rhombohedral ZrHf2Nb2N5 (space group R3m) / PET-OMAD-S (machine-learned potential) / V/N: 11.1 Å³ per atom
Cu3Si (space group P-6m2) / MACE-MPA-0 (machine-learned potential) / formation enthalpy: 0.04 eV/atom [measured: Cu3Si (phase not stated): formation enthalpy -13.6 kJ/mol, or -0.0352 eV/atom]